## Ta3N5 (Cmcm), interstitial Mo, with the pure elements as reservoirs
r2SCAN with HSE06 band edges results
remark: a lower state may be missing; an unsure finite-size correction; not checked against measurements
formation energy with Fermi level in mid gap: -0.40 eV
most stable charge with Fermi level in mid gap: 4 e

## 4H-silicon carbide (P6<sub>3</sub>mc), Ga substitutional on Si (Ga<sub>Si</sub>), on the 2b site with 4 C neighbours at a mean 1.89 Å, with the pure elements as reservoirs
rev-vdW-DF2 with HSE06 band edges results
remark: not checked against measurements
formation energy with Fermi level in mid gap: 1.77 eV
most stable charge with Fermi level in mid gap: -1 e

## AlSb (F-43m), Zr on Al's site, with the pure elements as reservoirs
HSE06 results
remark: a hybrid suits this metal reservoir poorly; not checked against measurements
formation energy with Fermi level in mid gap: 1.37 eV
most stable charge with Fermi level in mid gap: 0.00 e
formation energy with Fermi level at valence band top (charge +1): 0.57 eV
formation energy with Fermi level at valence band top (charge 0): 1.37 eV
formation energy with Fermi level at valence band top (charge -1): 2.75 eV

## B-niobium pentoxide, W substitutional on Nb (W<sub>Nb</sub>), with the pure elements as reservoirs
rev-vdW-DF2 with HSE06 band edges results
remark: not checked against measurements
formation energy with Fermi level in mid gap: 1.00 eV
most stable charge with Fermi level in mid gap: 1 e

## tetragonal ordered Ge<sub>0.25</sub>Si<sub>0.75</sub> (P-4m2), Co in an interstitial position (Co<sub>i</sub>), an ordered alloy, with the pure elements as reservoirs
r2SCAN with HSE06 band edges results
remark: a lower state may be missing; not checked against measurements
formation energy with Fermi level in mid gap: 1.36 eV
most stable charge with Fermi level in mid gap: 1 e

## monoclinic ZrO2 (P21/c), As on O's site, on the 4e site with 3 Zr + 1 O neighbours at a mean 2.21 Å, with the pure elements as reservoirs
r2SCAN with HSE06 band edges results
remark: not checked against measurements
formation energy with Fermi level in mid gap: 7.69 eV
most stable charge with Fermi level in mid gap: 3 e

## 2H-tungsten disulfide, Si substitutional on W (Si<sub>W</sub>), with the pure elements as reservoirs
rev-vdW-DF2 with HSE06 band edges results
remark: not checked against measurements
formation energy with Fermi level in mid gap: 3.76 eV
most stable charge with Fermi level in mid gap: -1 e

## sapphire (alumina), Cl substitutional on O (Cl<sub>O</sub>), with the pure elements as reservoirs
HSE06 results
remark: a lower state may be missing; not checked against measurements
formation energy with Fermi level in mid gap: 6.20 eV
most stable charge with Fermi level in mid gap: 1 e
formation energy with Fermi level at valence band top (charge +1): 2.14 eV

## cubic ordered InAs<sub>0.25</sub>P<sub>0.75</sub> (P-43m), Sn substitutional on P (Sn<sub>P</sub>), an ordered alloy, with the pure elements as reservoirs
HSE06 results
remark: not checked against measurements
formation energy with Fermi level in mid gap: 2.05 eV
most stable charge with Fermi level in mid gap: -1 e
formation energy with Fermi level at valence band top (charge +1): 1.96 eV
formation energy with Fermi level at valence band top (charge 0): 2.15 eV
formation energy with Fermi level at valence band top (charge -1): 2.62 eV

## zinc-blende aluminum phosphide (F-43m), Cl substitutional on P (Cl<sub>P</sub>), with the pure elements as reservoirs
r2SCAN with HSE06 band edges results
remark: not checked against measurements
formation energy with Fermi level in mid gap: 0.62 eV
most stable charge with Fermi level in mid gap: 2 e

## 2H-molybdenum diselenide, O substitutional on Se (O<sub>Se</sub>), with the pure elements as reservoirs
rev-vdW-DF2 with HSE06 band edges results
remark: not checked against measurements
formation energy with Fermi level in mid gap: -1.44 eV
most stable charge with Fermi level in mid gap: 0.00 e

## alpha-germanium telluride (R3m), Br substitutional on Te (Br<sub>Te</sub>), with the pure elements as reservoirs
HSE06 results
remark: not checked against measurements
formation energy with Fermi level in mid gap: 0.23 eV
most stable charge with Fermi level in mid gap: 1 e
formation energy with Fermi level at valence band top (charge +1): -0.14 eV

## monoclinic ordered Hf<sub>0.5</sub>Zr<sub>0.5</sub>O<sub>2</sub> (P2<sub>1</sub>), W substitutional on Hf (W<sub>Hf</sub>), an ordered alloy, with the pure elements as reservoirs
r2SCAN with HSE06 band edges results
remark: not checked against measurements
formation energy with Fermi level in mid gap: 5.29 eV
most stable charge with Fermi level in mid gap: 2 e

## orthorhombic GeAsSe (Pnna), F substitutional on Se (F<sub>Se</sub>), with the pure elements as reservoirs
HSE06 results
remark: not checked against measurements
formation energy with Fermi level in mid gap: -1.41 eV
most stable charge with Fermi level in mid gap: 1 e
formation energy with Fermi level at valence band top (charge +1): -2.57 eV
formation energy with Fermi level at valence band top (charge 0): -1.32 eV
formation energy with Fermi level at valence band top (charge -1): 0.04 eV

## germanium-I, Mg in an interstitial position (Mg<sub>i</sub>), with the pure elements as reservoirs
rev-vdW-DF2 with HSE06 band edges results
remark: an unsure finite-size correction; a lower state may be missing; not checked against measurements
formation energy with Fermi level in mid gap: 1.85 eV
most stable charge with Fermi level in mid gap: 2 e

## monoclinic arsenic triselenide (C2/m), In substitutional on As (In<sub>As</sub>), on the 4i site with 6 Se neighbours at a mean 2.68 Å, with the pure elements as reservoirs
r2SCAN+rVV10 with HSE06 band edges results
remark: not checked against measurements
formation energy with Fermi level in mid gap: -1.34 eV
most stable charge with Fermi level in mid gap: 0.00 e